Simulation summary

Q: What does r2SCAN+U give for Fe3Si2O8 in P21/c (face: (1 0 2))?
A: The Gibbs free energy of OH adsorption is 0.45 eV.

Task: estimate the r2SCAN+U result for MnFe3O5 in Cmcm.
Answer: Gibbs free energy of OH adsorption 0.64 eV, O₂ evolution overvoltage 0.86 V, ΔG(OH* → O*) 2.09 eV and abs(ΔG_O* − ΔG_OH* − 1.6 eV) 0.49 eV

Q: What does r2SCAN+U give for rhombohedral MoV3O6 in R3?
A: The Gibbs free energy of OH adsorption is -0.15 eV, the O₂ evolution overvoltage is 1.77 V and the ΔG(OH* → O*) is 0.16 eV.

Task: estimate the r2SCAN+U result for orthorhombic Mo2O11P2 in Pnma.
Answer: Gibbs free energy of OH adsorption 2.57 eV, O₂ evolution overvoltage 1.34 V, ΔG(OH* → O*) 2.29 eV and abs(ΔG_O* − ΔG_OH* − 1.6 eV) 0.69 eV

Task: estimate the r2SCAN+U result for YVO3 in Pnma.
Answer: Gibbs free energy of OH adsorption -0.79 eV and ΔG(OH* → O*) 0.26 eV

Task: estimate the r2SCAN+U result for orthorhombic V10SrO15 in Cmce.
Answer: Gibbs free energy of OH adsorption -1.61 eV, O₂ evolution overvoltage 1.89 V, ΔG(OH* → O*) 0.29 eV and abs(ΔG_O* − ΔG_OH* − 1.6 eV) 1.31 eV

Q: What does r2SCAN+U with 1.5 eV on Fe give for monoclinic FeO in C2/c (u: Fe 1.5)?
A: The Gibbs free energy of OH adsorption is 0.34 eV.

Task: estimate the r2SCAN+U result for orthorhombic GdNiSO7H3 in Pnma.
Answer: Gibbs free energy of OH adsorption 1.93 eV, O₂ evolution overvoltage 1.04 V, ΔG(OH* → O*) 2.27 eV and abs(ΔG_O* − ΔG_OH* − 1.6 eV) 0.67 eV

Task: estimate the r2SCAN+U result for tetragonal CrGeSbO6 in P42nm.
Answer: Gibbs free energy of OH adsorption 0.87 eV, ΔG(OH* → O*) 1.36 eV and abs(ΔG_O* − ΔG_OH* − 1.6 eV) 0.24 eV

Task: estimate the r2SCAN+U result for triclinic Fe11O12 in P-1.
Answer: Gibbs free energy of OH adsorption 0.39 eV, O₂ evolution overvoltage 0.65 V, ΔG(OH* → O*) 1.88 eV and abs(ΔG_O* − ΔG_OH* − 1.6 eV) 0.28 eV

Task: estimate the r2SCAN+U result for orthorhombic NiTeO3 in Pnma.
Answer: Gibbs free energy of OH adsorption 1.48 eV

Q: What does r2SCAN+U give for orthorhombic FeBiDy2O7 in Imma?
A: The Gibbs free energy of OH adsorption is 1.95 eV.

Task: estimate the r2SCAN+U result for trigonal V2Al4O9 in P-3c1.
Answer: Gibbs free energy of OH adsorption -0.34 eV, O₂ evolution overvoltage 1.48 V and ΔG(OH* → O*) 0.16 eV

Q: What does r2SCAN+U give for tetragonal spinel TiMn2O4?
A: The Gibbs free energy of OH adsorption is 0.67 eV, the O₂ evolution overvoltage is 0.80 V and the ΔG(OH* → O*) is 2.03 eV.

Q: What does r2SCAN+U give for distorted infinite-layer FeCaO2?
A: The Gibbs free energy of OH adsorption is -0.60 eV, the O₂ evolution overvoltage is 1.49 V and the ΔG(OH* → O*) is 0.72 eV.

Task: estimate the r2SCAN+U result for monoclinic V2CrKO7 in P2/c.
Answer: Gibbs free energy of OH adsorption 0.46 eV, O₂ evolution overvoltage 0.88 V and ΔG(OH* → O*) 2.11 eV

Q: What does r2SCAN give for monoclinic OsInSr2O6 in P21/c?
A: The Gibbs free energy of OH adsorption is -0.35 eV, the O₂ evolution overvoltage is 1.95 V, the ΔG(OH* → O*) is 0.13 eV and the abs(ΔG_O* − ΔG_OH* − 1.6 eV) is 1.47 eV.

Task: estimate the r2SCAN+U result for BaV10O15 in Cmce.
Answer: Gibbs free energy of OH adsorption -0.10 eV, O₂ evolution overvoltage 1.47 V, ΔG(OH* → O*) 0.24 eV and abs(ΔG_O* − ΔG_OH* − 1.6 eV) 1.36 eV

Q: What does r2SCAN+U give for SrV2O5 in Pmmn?
A: The Gibbs free energy of OH adsorption is -0.62 eV, the O₂ evolution overvoltage is 1.73 V, the ΔG(OH* → O*) is 0.16 eV and the abs(ΔG_O* − ΔG_OH* − 1.6 eV) is 1.44 eV.

Task: estimate the r2SCAN+U result for tetragonal V2Mn2BaO8 in I41/acd.
Answer: Gibbs free energy of OH adsorption 0.33 eV, O₂ evolution overvoltage 1.00 V, ΔG(OH* → O*) 2.23 eV and abs(ΔG_O* − ΔG_OH* − 1.6 eV) 0.63 eV

Q: What does r2SCAN+U give for orthorhombic Ti2CrO5 in Cmcm?
A: The Gibbs free energy of OH adsorption is 0.21 eV, the O₂ evolution overvoltage is 0.87 V, the ΔG(OH* → O*) is 1.08 eV and the abs(ΔG_O* − ΔG_OH* − 1.6 eV) is 0.52 eV.